Simulation summary

interstitial Cu at the Σ5 (210)[001] symmetric tilt grain boundary in diamond-cubic Si (most stable interstitial site, charge 0, one solute atom per 0.99 nm²) was studied in r2SCAN (remark: not checked against measurements), where its segregation energy from an interstitial site in bulk Si (negative if bound) equals -0.43 eV.